Computed values

Calculations on a neutral Au vacancy (site 1 of 2) in Au3In (Pmmn) (32-atom cell) with DFT-LDA yield a density of states N(E) averaged over approximately EF ± 0.4 eV of 0.302 states/eV per atom.
With r²SCAN, we obtain for Mg1 Pt1 Zn1 (Imma, #74) a density of states N(E) averaged over approximately EF ± 0.4 eV of 0.270 states/eV per atom.
Calculations on Al2 C3 Hf5 (R-3m, #166) with GGA-PBE yield a density of states N(E) averaged over approximately EF ± 0.4 eV of 0.284 states/eV per atom.
Calculations on a neutral hydrogen interstitial (H_i) in Pd1 Ru1 Si4 (R-3m, #166) (24-atom supercell) with GGA-PBE yield a density of states N(E) averaged over approximately EF ± 0.4 eV of 0.289 states/eV per atom.
Calculations on S8 Sn1 Ti3 (P-3m1, #164) with optB88-vdW yield a density of states N(E) averaged over approximately EF ± 0.4 eV of 0.208 states/eV per atom.
With LAK, we obtain for Hf2 Mo1 O10 W1 (Cm, #8) (remark: doubtful: the average over energy may be far from the value at the Fermi level itself, and can even change the other way) a density of states N(E) averaged over approximately EF ± 0.4 eV of 0.006 states/eV per atom.
Calculations on As substituting for Se (site 1 of 3) in W3MoSe3Te5 (Pm) (1 in 6) with optB88-vdW yield a density of states N(E) averaged over approximately EF ± 0.4 eV of 0.319 states/eV per atom.
Calculations on neutral aluminum on the titanium site (Al_Ti) (site 2 of 3) in Al5 Co4 Ti3 (Pm, #6) (24-atom supercell) with AM05 yield a density of states N(E) averaged over approximately EF ± 0.4 eV of 0.691 states/eV per atom.